* V2W5, (001) thin film, film thickness ~14 Å, {310}-oriented with respect to the parent cubic axes, Ta in place of the outermost W: SCAN+rVV10 density of states N(E) averaged over approximately EF ± 0.2 eV 0.723 states/eV per atom
* Au4Cu5Zn [C2/m]: BEEF-vdW density of states N(E) averaged over approximately EF ± 0.2 eV 0.279 states/eV per atom
* Zr4InGeN2 [P-6m2]: HSE06 hybrid DFT density of states N(E) averaged over approximately EF ± 0.2 eV 0.337 states/eV per atom
* TiPt5(100) surface [Cmmm], slab thickness = 9.7 Å: HSE06 hybrid DFT density of states N(E) averaged over approximately EF ± 0.2 eV 0.537 states/eV per atom